Computed values

- Y2Al3Si2 in C2/m, (001) surface, ending in half a plane of Al over Al and Y: r²SCAN tensile surface stress averaged over directions 0.3 N/m